Computed values

| Compound | Functional | Remark | Result |
|---|---|---|---|
| tantalum(111)/1L indium monoselenide junction | r²SCAN+rVV10 with HSE06 band edges | the sheet didn't stay whole; this method failed a lab check: a barrier's change between two contacts, against spectra | φBn 1.103 eV; φBp 1.309 eV |
| film of erbium on AlGaSb2(110) | r²SCAN with HSE06 band edges | this method failed a lab check: a barrier's change between two contacts on one III–V crystal; this method failed a lab check: a barrier's change between two nitrides or other such compounds on Si or Ge; 4f levels left out | φBn 0.24 eV; φBp 0.60 eV |
| film of Mg2Cu on 4H-SiC(000-1) | r²SCAN with HSE06 band edges | this method failed its lab check | φBn 1.92 eV; φBp 1.22 eV |
| cubic LaZn(111) on a trigonal hafnium disulfide (0001) substrate | r²SCAN+rVV10 with HSE06 band edges | this method failed a lab check: a barrier's change between two metals on one substrate | φBn 0.26 eV; φBp 1.59 eV |
| film of Nb2AlC on AlGaN2(10-10) | r²SCAN with HSE06 band edges | this method failed its lab check | φBn 1.98 eV; φBp 2.20 eV |
| film of vanadium disilicide on β-Ga2O3(001) | r²SCAN with HSE06 band edges | this method failed its lab check | φBn 0.22 eV; φBp 3.97 eV |
| sodium fluoride (001) (rock salt structure) covered by bismuth(0001) | r²SCAN+rVV10 with HSE06 band edges | - | φBn 4.29 eV |
| Be0.5Hf0.5O0.91N0.39 in contact with gallium nitride | r²SCAN with hybrid band edges | a learned potential made the glass; this method failed a lab check: barrier for electrons | ΔEc (Be0.5Hf0.5O0.91N0.39 relative to GaN) 1.538 eV |
| film of VNi3 on H-terminated diamond(001) | r²SCAN with HSE06 band edges | this method failed its lab check | φBn 4.40 eV; φBp 0.89 eV |
| VSi2 on Si(110), with segregated Sc | r²SCAN with HSE06 band edges | this method failed its lab check | φBn 0.30 eV; φBp 0.82 eV |
| film of gadolinium hexaboride on gallium nitride (000-1) | r²SCAN with HSE06 band edges | this method failed its lab check; 4f levels left out | φBn 0.39 eV; φBp 2.76 eV |
| film of Hf2Cu on diamond(110) | r²SCAN with HSE06 band edges | this method failed its lab check | φBn 4.27 eV; φBp 1.03 eV |